Calculated properties

AgCuCdSnSe2S2 (space group P1) / PBEsol / formation energy per atom: -0.35 eV per atom
CaYIr3Rh (space group R3m) / HSE06 / formation energy per atom: -0.69 eV per atom
Hf2PdPt3 (space group P4mm) / LDA (remark: doubtful: it includes the strain energy of another functional's geometry) / formation energy per atom: -0.97 eV per atom
Mo6AlGe (space group Pm-3) / MACE-MPA-0 (machine-learned potential) / formation energy per atom: -0.20 eV per atom
Hg2OTe (space group Cm) / MACE-MPA-0 (machine-learned potential) / formation energy per atom: -0.22 eV per atom
Ba2Zn3Si (space group P-6m2) / HSE06 / formation energy per atom: -0.27 eV per atom
YLiS2 (space group P2/m) / r2SCAN / formation energy per atom: -2.12 eV per atom
GaAlS2Se (space group Cm) / PET-OMAD-S (machine-learned potential) / formation energy per atom: -0.80 eV per atom
diindium sulfide (space group Cmcm) / PBEsol / formation energy per atom: -0.32 eV per atom
ordered Hf0.5Zr0.5GeAs (space group P4mm) / r2SCAN / formation energy per atom: -0.77 eV per atom
HfZr2Ti3Al6 (space group C2/m) / rMS-RPBEl / formation energy per atom: -0.41 eV per atom
Y3InN (space group Pm-3m) / AM05 / formation energy per atom: -1.17 eV per atom
CuMnSb (space group P4/nmm) / PBEsol / formation energy per atom: 0.30 eV per atom
BaGaAlS4 (space group P4/nbm) / BLYP / formation energy per atom: -1.44 eV per atom
In2ScAsS3 (space group Cm) / LDA / formation energy per atom: -0.78 eV per atom
Sn2Bi2Te2S3 (space group Cm) / N12 / formation energy per atom: -0.24 eV per atom
ZrTa2Ga4 (space group I4/mmm) / LDA (remark: doubtful: it includes the strain energy of another functional's geometry) / formation energy per atom: -0.40 eV per atom
Re3Ga (space group Fm-3m) / r2SCAN / formation energy per atom: 0.20 eV per atom
ordered In0.2Ga0.2Al0.6P (space group R3m) / r2SCAN+rVV10 / formation energy per atom: -0.59 eV per atom
HfTa2CN2 (space group Immm) / GAM / formation energy per atom: -0.41 eV per atom
Ce2N2Te (space group P-3m1) / PET-OMat-S (machine-learned potential) / formation energy per atom: -1.56 eV per atom
MoGaB4 (space group P6/mmm) / MACE-MPA-0 (machine-learned potential) / formation energy per atom: -0.04 eV per atom
MgV2O2F8 (space group C2/m) / HSE06+D3(BJ) / formation energy per atom: -2.94 eV per atom
Co2RhAl (space group P4/mmm) / r2SCAN-L / formation energy per atom: -0.29 eV per atom
CdSc3N (space group Pm-3m) / HSE06 / formation energy per atom: -1.10 eV per atom
ordered HfSn0.5Ge0.5O4 (space group C222) / r2SCAN+D3(BJ) / formation energy per atom: -2.74 eV per atom
ordered Zn0.5Cd0.5SiP1.5As0.5 (space group P1) / SG4 (remark: doubtful: it includes the strain energy of another functional's geometry) / formation energy per atom: -0.18 eV per atom
Ag2Pd2Al3 (space group Imm2) / r2SCAN+D3(BJ) / formation energy per atom: -0.42 eV per atom
VW3 (space group Immm) / r2SCAN+D3(BJ) / formation energy per atom: -0.09 eV per atom
Sr2Mn2OTe2F2 (space group I4/mmm) / LDA (remark: doubtful: it includes the strain energy of another functional's geometry) / formation energy per atom: -2.00 eV per atom
Ca2OTe (space group P4/nmm) / r2SCAN (remark: doubtful: two programs disagree under PBEsol) / formation energy per atom: -2.55 eV per atom
ordered Mg0.25Hg0.25Zn0.5Te (space group P3m1) / WC (remark: doubtful: it includes the strain energy of another functional's geometry) / formation energy per atom: -0.43 eV per atom